Calculated properties

(3OH + H2O)/GaN(0001) with one adsorbate on each top-layer Ga by HSE06 ΔSCF on r²SCAN+rVV10 geometries (remark: its lab check passed, but had no case like this; the slab has an unscreened polarization field; the surface is metastable, as it has a lower form; its calibration, in a metal, may not carry over) -> Ga 2p3/2 core-electron binding energy (CEBE) in the slab interior at ~6 Å depth, referred to vacuum and anchored to one measured line 1122.35 eV
InGaZnO4 (amorphous, low density, 5.53 g/cm³), In atom (bonded to 5 O; 3.99 Å from the defect) at interstitial H (charge +1; as a hydroxyl; nearest metals Zn at 2.5 Å, In at 2.6 Å, Zn at 2.6 Å, Ga at 2.7 Å and Zn at 2.9 Å) by r²SCAN (remark: not checked against measurements; a learned potential made the glass; the structure isn't a minimum in HSE06; includes a lasting rearrangement of the glass; without the cell's charged background, about 0.2 eV higher per unit of positive charge; with the core hole its sign may differ) -> initial-state In 1s core-level binding energy shift relative to the In average in the defect-free film -0.46 eV, In 1s binding energy shift without final-state effects, relative to the same atom in the absence of the defect -0.11 eV
bare Cu(111), surface Cu atom (bonded to 9 Cu, and to Mo of the adsorbate; level with the adsorbate-free surface's top heavy atom) beside the adsorbed product of the step MoO2Cl2 → MoO2Cl* + Cl*, coverage 1.14 per nm² by r²SCAN on r²SCAN+rVV10 geometries (remark: the product may have lower forms) -> ground-state QTAIM charge of Cu -0.19 e, Bader charge of Cu with the core hole (hole charge included) 0.30 e
Ga2O3 in the amorphous phase, Ga atom (bonded to 4 O at 1.85 to 1.91 Å), pristine, quenched model 3 by r²SCAN with semicore states (remark: such values missed their lab check; a learned potential made the glass) -> ⁷¹Ga C_Q 36.0 MHz
Si substituted for Ti at the (131) twin boundary in TiSi2 (C54 structure), 1.37 at./nm² of solute, a < b < c by GGA-PBEsol (remark: not checked against measurements) -> lowest segregation energy relative to the same kind of site in bulk TiSi2 (negative if bound) -1.17 eV
amorphous gallium-zinc oxide (1:2 Ga:Zn), Zn atom (bonded to 4 O; 2.83 Å from the defect) at interstitial H (charge +1; as a hydroxyl; nearest metals Ga at 2.4 Å, Zn at 2.5 Å, Zn at 2.5 Å, Zn at 2.6 Å and Zn at 2.8 Å) by HSE06 on r²SCAN geometries (remark: such values missed their lab check; a learned potential made the glass; includes a lasting rearrangement of the glass) -> ⁶⁷Zn C_Q 18.0 MHz
gas-phase reaction In(OiPr)3 + H2S → In(OiPr)2(SH) + iPrOH by PBE0-D3(BJ) (remark: not checked against measurements; the reactants first form a complex; the barrier from the reactants' complex may be much higher) -> one-step activation enthalpy at 298 K relative to the separated reactants -50.5 kJ/mol, activation entropy at 298 K and 1 bar for a single step, relative to separated reactants -153 J/(mol K)
pristine InP(110), surface P atom (bonded to 3 In, and to Mo of the adsorbate; 0.4 Å below the adsorbate-free surface's top heavy atom) beside the adsorbed product of the step MoO2Cl2 → MoO2Cl* + Cl*, surface coverage 0.68 nm⁻² by PBEsol ΔSCF on r²SCAN+rVV10 geometries (remark: its lab check passed, but had no case like this; the product may have lower forms) -> P 2p3/2 XPS binding energy referred to the vacuum level of the surface before adsorption and calibrated to a single measured peak 134.07 eV, phosphorus 2p3/2 core-electron binding energy shift (ΔCEBE) from the same level in the substrate 0.56 eV
gaseous Bi(OH)2, name: dihydroxobismuth by ωB97M-V without VV10//ωB97X-D3(BJ) -> net dipole moment 1.32 D
reaction Mo((CH3)3CN)2(N(CH3)2)2(g) + 2/3 (CH3)2NNH2(g) → Mo(s) + 8/3 CH3C(CH3)NH(g) + 5/3 HN(CH3)2(g) + CH3NCH2(g) by optB88-vdW//rev-vdW-DF2 (remark: this method missed its lab check, putting depositions too far uphill) -> reaction energy without zero-point or thermal corrections 2.03 eV, reaction free energy at 200 °C with each gas at 1 bar -1.15 eV, reaction free energy at 300 °C with each gas at 1 bar -1.76 eV, reaction free energy at 400 °C with each gas at 1 bar -2.37 eV
amorphous SiO2 with 4.1 OH per nm², carrying the product of O-H* + Ru(tmm)(CO)3 → O-Ru(CO)3(tmm·H)*, reaction Ru(CO)3(tmm·H)* + H2 → Ru(CO)2(tmm·H)(H2)* + CO, 1.45 nm² cell by HSE06-D3(BJ)//r²SCAN+rVV10 (remark: not checked against measurements; one patch of a glass that a learned potential made; the slab has a lower form) -> reaction energy with the products still adsorbed, referenced to the separated reactants 0.76 eV, reaction energy to the fully separated products, referenced to the separated reactants 0.95 eV, product desorption energy 0.19 eV
amorphous Al2O3 with 7.2 OH groups/nm², C atom (bonded to 2 H, C and Si) of intact adsorbed Si(nPr)Cl3, surface coverage 0.90 nm⁻² by r²SCAN ΔSCF on r²SCAN+rVV10 geometries (remark: its lab check passed, but had no case like this; one small patch, and a learned potential made the glass; the surface is metastable, as it has a lower form; at best metastable, as a reacted form is lower; a bond of the surface opens) -> C 1s XPS binding energy referred to the vacuum level of the surface before adsorption and calibrated to a single measured peak 289.28 eV
LiIrGa2 in Fm-3m, cubic, DFT-r2SCAN optimised crystal structure by HSE -> ρλ at constant λ 8.41 ×10⁻¹⁶ Ω m²
the gas-phase dissociation CF3OH → CF2OH + F, parent molecule: trifluoromethanol by PBE0-D3(BJ)//ωB97X-D3(BJ) (remark: not checked against measurements) -> ΔE_diss(0 K) 5.30 eV
gaseous Zn(dmae)2, name: bis(2-dimethylaminoethoxo)zinc by ωB97M-V//ωB97X-D3(BJ) (remark: the ion is at best metastable) -> Zn 4s contribution to the orbital occupied by the extra electron at the optimized anion geometry 45 %, O 2p contribution to the orbital occupied by the extra electron at the optimized anion geometry 7 %, N 2p contribution to the orbital occupied by the extra electron at the optimized anion geometry 5 %, fraction of the excess-electron orbital not spanned by the occupied free-atom shells at the anion equilibrium geometry 33 %, root-mean-square radius of the excess electron's orbital at the optimized anion geometry 2.3 angstrom
otherwise Cl-covered Si(001)-2×1, reaction PH3(g) → PH2* + H* (dissociative adsorption) at the two atoms of one dimer (bare Si and bare Si), 2.36 nm² cell by rev-vdW-DF2//r²SCAN+rVV10 (remark: not checked against measurements) -> adsorption energy before reaction, E(adsorbed) − E(separated) -1.36 eV, E(product) − E(separated reactants) -2.33 eV